Simulation summary

Mg3ZnSTe3 (space group R3m) / evGW0@r2SCAN / calculated minimum vertical band gap: 3.107 eV
HfZr₄Se₁₀ (space group P3̄m1) / r2SCAN0 / calculated minimum vertical band gap: 2.704 eV